{"compound": "Hf5NbB4", "space_group": "P4/m", "method": "SCAN", "remark": "doubtful: it includes the strain energy of another functional's geometry", "formation energy [eV per atom]": -0.51}
{"compound": "GdPd4In", "space_group": "F-43m", "method": "PBEsol", "volume [Å³ per atom]": 17.6}
{"compound": "MgSc3In2", "system": "thin film exposing the (10-10) face, ~9 Å slab cut parallel to {211} of the cubic parent structure, with Al occupying the outermost In sites", "method": "PBEsol", "mean distance to the nearest neighbour [Å]": 2.952, "height between the outermost atoms [Å]": 7.100, "distance from a replaced site to the nearest atom of the rest of the film [Å]": 2.851}
{"compound": "ZrCoC", "space_group": "P-62m", "system": "(10-10) surface, 15.4 Å film", "method": "r2SCAN", "surface energy [J/m²]": 2.29}
{"compound": "Sr3Mn2FeO9", "space_group": "P3m1", "system": "neutral V_Sr defect (site 2 of 3), 45-atom supercell, elemental reference states", "method": "HSE06", "remark": "doubtful: it includes the strain energy of another functional's geometry", "formation energy [eV]": 9.84}
{"compound": "MnCo2Se6", "space_group": "C2/m", "system": "nanosheet, 1-layer slab", "method": "HSE06", "work function [eV]": 6.11}
{"compound": "Fe3RhPd2", "space_group": "Cmmm", "system": "(100) facet, slab thickness = 5.7 Å", "method": "r2SCAN", "magnetic moment [μB per atom]": 1.91}
{"compound": "CuGe", "space_group": "P63/mmc", "system": "(11-20) facet, slab thickness = 11.3 Å", "method": "HSEsol+SOC", "calculated band gap [eV]": 0.00}